compound, case, method, remark, result
a single Ni adatom on Al(111) under 3% of biaxial compression, -, transition-state theory on RPBE with r2SCAN+rVV10's prefactor, "not checked against measurements; the prefactor is assumed, and may be tenfold off", rate per path of exchange with a surface atom (25 °C) 78000 s⁻¹; rate per path of exchange with a surface atom (100 °C) 2.6e+06 s⁻¹; rate per path of exchange with a surface atom (250 °C) 1.4e+08 s⁻¹; rate per path of exchange with a surface atom (400 °C) 1.3e+09 s⁻¹
product complex for the gas-phase ligand-exchange reaction TaH3(CH3O)2 + SiH4 → TaH4(CH3O) + SiH3OCH3, spin singlet, r2SCAN-D4//ωB97X-D3(BJ), not checked against measurements, enthalpy at 298 K relative to the separated reactants 42.9 kJ/mol